Calculated properties

We ran LAK on r2SCAN geometries on Si (Fd-3m) with In on 0.781% of the Si sites (3.9×10²⁰ cm⁻³) (periodic array of neutral dopants, at the undoped r2SCAN lattice, no spin-orbit coupling) (remark: not checked against measurements) and found that its unfolded spectral weight at the Fermi level is 65 %, its projection of the band onto In atoms at the Fermi surface is 10 % and its percentage contribution of the replaced atom to the undoped band at the Fermi level is 0.8 %.
We ran TASK on r2SCAN geometries on Al-site-doped AlAs (F-43m) with 6.8×10²⁰ Cd atoms per cm³ (3.12% of that sublattice) (regularly spaced neutral dopants, constrained to the pristine r2SCAN cell, no SO coupling) (remark: not checked against measurements) and found that its unfolded spectral weight at the Fermi level is 65 %, its projection of the band onto Cd atoms at the Fermi surface is 7.0 % and its percentage contribution of the replaced atom to the undoped band at the Fermi level is 0.5 %.
When P-doped 2H-WSe2 (P63/mmc) with 1% of Se sites substituted (3.2×10²⁰ cm⁻³) (bulk layered compound, periodic impurities in the neutral charge state, lattice vectors from r2SCAN+rVV10 before doping, SOC off) is calculated with TASK on r2SCAN+rVV10 geometries (remark: not checked against measurements), the unfolded spectral weight at the Fermi level is 65 %, the projection of the band onto P atoms at the Fermi surface is 7.2 % and the percentage contribution of the replaced atom to the undoped band at the Fermi level is 0.3 %.
When Ca-doped GaAs (F-43m, 6.25% of Ga sites substituted, 1.4×10²¹ cm⁻³) (regularly spaced neutral dopants, constrained to the pristine r2SCAN cell, no SO coupling) is calculated with TASK on r2SCAN geometries (remark: not checked against measurements), the unfolded spectral weight at the Fermi level is 61 %, the projection of the band onto Ca atoms at the Fermi surface is 5.1 % and the percentage contribution of the replaced atom to the undoped band at the Fermi level is 1.7 %.
We ran TASK on r2SCAN geometries on Sn-doped AlP (F-43m, 6.25% of Al sites substituted, 1.5×10²¹ cm⁻³) (regularly spaced neutral dopants, constrained to the pristine r2SCAN cell, no SO coupling) (remark: not checked against measurements) and found that its unfolded spectral weight at the Fermi level is 62 %, its projection of the band onto Sn atoms at the Fermi surface is 21 % and its percentage contribution of the replaced atom to the undoped band at the Fermi level is 3.4 %.
We ran TASK on r2SCAN geometries on tantalum-doped Ga2O3 in the α (R-3c) phase (Ta on 3.12% of Ga sites, 1.3×10²¹ Ta atoms per cm³) (dopants neutral and periodically arranged, cell fixed at undoped r2SCAN, Wyckoff site symmetry 1, no SOC) (remark: not checked against measurements; another form is close in energy, and other methods may prefer it; dopant states pin the Fermi level, so the carrier count is an estimate) and found that its spectral weight kept by the unfolded band (conduction band, at the level that 0.5 electrons per dopant would reach) is 81 %, its share of the band on Ta (conduction band, at the level that 0.5 electrons per dopant would reach) is 8.8 % and its share of the band on the replaced atom before doping (conduction band, at the level that 0.5 electrons per dopant would reach) is 1.7 %.
We ran HSE06 on r2SCAN geometries on InAs (F-43m) with Sn on 6.25% of the As sites (1.1×10²¹ cm⁻³) (periodic array of neutral dopants, at the undoped r2SCAN+rVV10 lattice, no spin-orbit coupling) (remark: not checked against measurements) and found that its unfolded spectral weight at the Fermi level is 60 %, its projection of the band onto Sn atoms at the Fermi surface is 18 % and its percentage contribution of the replaced atom to the undoped band at the Fermi level is 4.5 %.
When AlAs (F-43m) with Si on 6.25% of the As sites (1.4×10²¹ cm⁻³) (periodic array of neutral dopants, at the undoped r2SCAN lattice, no spin-orbit coupling) is calculated with LAK on r2SCAN geometries (remark: not checked against measurements), the unfolded spectral weight at the Fermi level is 65 %, the projection of the band onto Si atoms at the Fermi surface is 16 % and the percentage contribution of the replaced atom to the undoped band at the Fermi level is 5.1 %.
We ran TASK on r2SCAN geometries on As-site-doped GaAs (F-43m) with 6.9×10²⁰ Sn atoms per cm³ (3.12% of that sublattice) (regularly spaced neutral dopants, constrained to the pristine r2SCAN cell, no SO coupling) (remark: not checked against measurements) and found that its unfolded spectral weight at the Fermi level is 64 %, its projection of the band onto Sn atoms at the Fermi surface is 16 % and its percentage contribution of the replaced atom to the undoped band at the Fermi level is 2.3 %.
When Te-site-doped CdTe (F-43m) with 4.5×10²⁰ Sb atoms per cm³ (3.12% of that sublattice) (neutral dopants in a periodic supercell, lattice constants fixed at the undoped r2SCAN+rVV10 values, without SOC) is calculated with TASK on r2SCAN geometries (remark: not checked against measurements), the unfolded spectral weight at the Fermi level is 63 %, the projection of the band onto Sb atoms at the Fermi surface is 20 % and the percentage contribution of the replaced atom to the undoped band at the Fermi level is 2.6 %.
When Si3Ge (P-4m2) at a substitutional Tl doping level of 1.5×10²¹/cm³ (4.17% of Si positions) (ordered alloy host, neutral dopants in a periodic supercell, site with 2 Si and 2 Ge neighbors, lattice fixed at undoped r2SCAN values, C_2v site, without spin-orbit coupling) is calculated with r2SCAN (remark: not checked against measurements; another form is close in energy, and other methods may prefer it; the band is ill-defined at some k-points), the unfolded spectral weight at the Fermi level is 63 %, the projection of the band onto Tl atoms at the Fermi surface is 12 % and the percentage contribution of the replaced atom to the undoped band at the Fermi level is 2.8 %.